Simulation summary

| compound | space group | theory | result |
|---|---|---|---|
| La2Pd2Sn | Immm | r²SCAN | plasma frequency 2.37 eV; rms Fermi velocity 4.25 ×10⁵ m/s; resistivity times mean free path 39.7 ×10⁻¹⁶ Ω m²; lowest plasma frequency 2.15 eV; highest plasma frequency 2.62 eV; resistivity times mean free path along best axis 35.7 ×10⁻¹⁶ Ω m² |
| LaCeCu2Bi2Sb2 | P4mm | r2SCAN+rVV10 | plasma frequency 3.80 eV; rms Fermi velocity 5.98 ×10⁵ m/s; resistivity times mean free path 24.6 ×10⁻¹⁶ Ω m²; lowest plasma frequency 1.77 eV; highest plasma frequency 4.48 eV; resistivity times mean free path along best axis 19.0 ×10⁻¹⁶ Ω m² |
| Co2ScTi | P4/mmm | r²SCAN | plasma frequency 4.80 eV; rms Fermi velocity 5.61 ×10⁵ m/s; resistivity times mean free path 12.2 ×10⁻¹⁶ Ω m²; lowest plasma frequency 4.76 eV; highest plasma frequency 4.86 eV; resistivity times mean free path along best axis 12.1 ×10⁻¹⁶ Ω m² |
| Cu4LuSi4U | P4/mmm | r²SCAN | plasma frequency 3.19 eV; rms Fermi velocity 4.50 ×10⁵ m/s; resistivity times mean free path 24.5 ×10⁻¹⁶ Ω m²; lowest plasma frequency 1.87 eV; highest plasma frequency 3.67 eV; resistivity times mean free path along best axis 19.2 ×10⁻¹⁶ Ω m² |
| BPd6Sc2 | P4/mmm | r²SCAN | plasma frequency 3.03 eV; rms Fermi velocity 3.36 ×10⁵ m/s; resistivity times mean free path 20.1 ×10⁻¹⁶ Ω m²; lowest plasma frequency 1.97 eV; highest plasma frequency 3.44 eV; resistivity times mean free path along best axis 15.8 ×10⁻¹⁶ Ω m² |
| GdPtSn | P-62m | r²SCAN | plasma frequency 2.57 eV; rms Fermi velocity 4.36 ×10⁵ m/s; resistivity times mean free path 34.6 ×10⁻¹⁶ Ω m²; lowest plasma frequency 1.97 eV; highest plasma frequency 3.47 eV; resistivity times mean free path along best axis 18.7 ×10⁻¹⁶ Ω m² |
| Al5La6Mg | Cmmm | r²SCAN | plasma frequency 2.45 eV; rms Fermi velocity 3.60 ×10⁵ m/s; resistivity times mean free path 33.1 ×10⁻¹⁶ Ω m²; lowest plasma frequency 2.31 eV; highest plasma frequency 2.58 eV; resistivity times mean free path along best axis 31.4 ×10⁻¹⁶ Ω m² |
| Ba2Mg4Zn3Ga | P-4m2 | r²SCAN | plasma frequency 3.48 eV; rms Fermi velocity 4.61 ×10⁵ m/s; resistivity times mean free path 20.8 ×10⁻¹⁶ Ω m²; lowest plasma frequency 2.20 eV; highest plasma frequency 3.96 eV; resistivity times mean free path along best axis 16.4 ×10⁻¹⁶ Ω m² |
| Al4Au2Y3 | C2/m | r²SCAN | plasma frequency 2.96 eV; rms Fermi velocity 4.27 ×10⁵ m/s; resistivity times mean free path 25.9 ×10⁻¹⁶ Ω m²; lowest plasma frequency 2.37 eV; highest plasma frequency 3.71 eV; resistivity times mean free path along best axis 17.3 ×10⁻¹⁶ Ω m² |
| Ra2SrOsO6 | I4/m | r²SCAN | plasma frequency 0.79 eV; rms Fermi velocity 0.86 ×10⁵ m/s; resistivity times mean free path 77.1 ×10⁻¹⁶ Ω m² |
| SZr3 | I-4 | r²SCAN | plasma frequency 1.55 eV; rms Fermi velocity 1.59 ×10⁵ m/s; resistivity times mean free path 35.4 ×10⁻¹⁶ Ω m²; lowest plasma frequency 1.54 eV; highest plasma frequency 1.56 eV; resistivity times mean free path along best axis 34.1 ×10⁻¹⁶ Ω m² |
| Ag4La5Sc | P4/mmm | r²SCAN | plasma frequency 3.33 eV; rms Fermi velocity 3.64 ×10⁵ m/s; resistivity times mean free path 17.9 ×10⁻¹⁶ Ω m²; lowest plasma frequency 2.14 eV; highest plasma frequency 3.78 eV; resistivity times mean free path along best axis 14.2 ×10⁻¹⁶ Ω m² |
| Li2BaSi | Pmmn | r²SCAN | plasma frequency 0.79 eV; rms Fermi velocity 2.63 ×10⁵ m/s; resistivity times mean free path 216 ×10⁻¹⁶ Ω m²; lowest plasma frequency 0.63 eV; highest plasma frequency 0.97 eV; resistivity times mean free path along best axis 149 ×10⁻¹⁶ Ω m² |
| Al5Ca2Zn12 | R-3m | r²SCAN | plasma frequency 4.29 eV; rms Fermi velocity 7.21 ×10⁵ m/s; resistivity times mean free path 20.8 ×10⁻¹⁶ Ω m²; lowest plasma frequency 4.26 eV; highest plasma frequency 4.35 eV; resistivity times mean free path along best axis 20.4 ×10⁻¹⁶ Ω m² |
| RhIrPt | P3m1 | r²SCAN | plasma frequency 7.82 eV; rms Fermi velocity 5.06 ×10⁵ m/s; resistivity times mean free path 4.52 ×10⁻¹⁶ Ω m²; lowest plasma frequency 6.86 eV; highest plasma frequency 8.26 eV; resistivity times mean free path along best axis 4.11 ×10⁻¹⁶ Ω m² |
| Hf3Sn | I4/mmm | r²SCAN | plasma frequency 3.93 eV; rms Fermi velocity 4.93 ×10⁵ m/s; resistivity times mean free path 16.4 ×10⁻¹⁶ Ω m²; lowest plasma frequency 3.48 eV; highest plasma frequency 4.14 eV; resistivity times mean free path along best axis 15.6 ×10⁻¹⁶ Ω m² |